Calculated properties

| compound | space group | system | theory | remark | result |
|---|---|---|---|---|---|
| (2×1)-reconstructed Si(100) surface with each dimer atom capped by one H | - | surface Si atom (bonded to H and 2 Si, and to N of the adsorbate; 0.1 Å above the adsorbate-free surface's top heavy atom; one of 2 alike) beside reacted NO (inserted into a surface Si-Si bond), adsorption density 0.85 nm⁻² | r²SCAN ΔSCF on r²SCAN+rVV10 geometries | its lab check passed, but had no case like this; other products may be lower | Si 2p3/2 binding energy (referenced to the vacuum level of the adsorbate-free surface, calibrated to one measured line) 104.70 eV; ΔBE(Si 2p3/2) vs. the substrate peak 0.85 eV; Si 2p3/2 CLS in the initial-state approximation, relative to the substrate peak 0.33 eV; final-state (screening) contribution to the Si 2p3/2 binding energy shift from the substrate line 0.52 eV |
| aqueous conversion of [Cu(NH2OH)3]⁺ (trigonal planar, singlet, ligand bound by 3 amine N, protonated at O on N ×3) to [Cu(NH2OH)3]⁺ (T-shaped, singlet, ligand bound by 1 O on N and 2 amine N, protonated at O on N ×2 and amine N) | - | ligand, in any protonation state: hydroxylamine | r²SCAN-D4/SMD//B3LYP-D4 with no outer waters | not checked against measurements | standard Gibbs energy change (ΔG°, 25 °C) -0.9 kJ/mol |
| CH3C(CH2)NH2* → CH3C(CH)NH2* + H* on Al/Cu-terminated θ-CuAl2(101) | - | - | rev-vdW-DF2 | - | stretched C-H bond length in the TS geometry (bond breaking) 1.68 Å; magnitude of the imaginary vibrational wavenumber at the saddle point, slab kept rigid 1063 cm-1; net adsorbate charge at the transition state from Bader analysis -0.47 e; ZPE correction to the forward barrier -0.17 eV |
| H3PO4 attack on a Ge(OH)3-OGe(OH)3 cluster representing GeO2 with Ge–O bond rupture in aqueous medium | - | no further explicit waters, etchant at 1 mol/L, associative path | ωB97M-V/C-PCM//B3LYP-D4 | this method missed its lab check | ΔGRC relative to isolated reactants (T = 25 °C) -6.7 kJ/mol; ΔG_TS1 referenced to the separate reactants (Ge–O bond making and H transfer, T = 25 °C) 16.7 kJ/mol; ΔG(INT) vs. separated reactants (adduct, 25 °C) 19.1 kJ/mol; ΔG‡(TS2) with respect to the separated reactants for Ge–O bond scission at 25 °C 20.8 kJ/mol; ΔGPC relative to isolated reactants (T = 25 °C) 21.6 kJ/mol |
| HF adsorbed on Ru(0001) with an F precoverage of 11.8 nm⁻² | - | 1.02 nm² surface supercell | r²SCAN+rVV10//rev-vdW-DF2 | the same calculation in rev-vdW-DF2 missed its lab check on clean surfaces; an adsorbed state may be short-lived | binding energy to the surface (negative if bound) -0.72 eV |
| amorphous indium gallium zinc oxide with an atomic ratio of In:Ga:Zn = 10:1:1 | - | O atom (neighbours In at 2.08 Å (which has 3 O), In at 2.12 Å (5 O), In at 2.26 Å (5 O), In at 2.52 Å (6 O); 2.87 Å from the defect) at an O vacancy (charge 0; the missing O was bonded to 4 In; nearest metals In at 1.4 Å, In at 2.1 Å, In at 2.2 Å, In at 2.5 Å and In at 3.8 Å) | HSE06 on r²SCAN geometries | such values missed their lab check; a learned potential made the glass; it may ionize in a larger cell; the sign means little, as η is near 1 | ¹⁷O NMR quadrupolar coupling parameter C_Q 2.95 MHz; asymmetry parameter η of the electric field gradient tensor 0.89 |
| AbbA BaaB stacking of GaSe-type In2SSe (Se-In-In-S from the bottom) on GaSe-type In2SSe (S-In-In-Se from the bottom) | - | stacking order: bottom → top, anions: uppercase | LDA | not checked against measurements | vacuum-aligned VBM (upper-side vacuum) -6.110 eV; energy of the conduction band bottom with the top-side vacuum level set to zero -4.916 eV |
| alpha-Al2O3 | R-3c | In on Al's site, net spin 1 μB at charge -1 and 0 μB at charge -2 | DD-r²SCAN | one charge is never the lowest (negative U); such values missed their lab check | luminescence band width at 0 K for capture of a hole by the defect with charge -2 0.69 eV |